Calculated properties

According to optB86b-vdW, La2ScSbTe6 (Cm) (remark: doubtful: it includes the strain energy of another functional's geometry) has a heat of formation of -1.05 eV atom⁻¹.

According to DFT-r2SCAN, GaAlO3 (Cm) has an average distance from the O site to its first coordination shell of 1.844 Å.

According to DFT-r2SCAN, In3Al3Sb2As4 (P3m1) (-1% biaxial strain in the (11-20) plane) has a cell volume per atom of 27.4 Å³/atom.

At the DFT-PBEsol level, trigonal BaMoBiO<sub>6</sub> (No. 149) (on the lattice of BaMoSbO6) (remark: without LO-TO splitting) shows a top zone-centre optical mode of 715 cm⁻¹.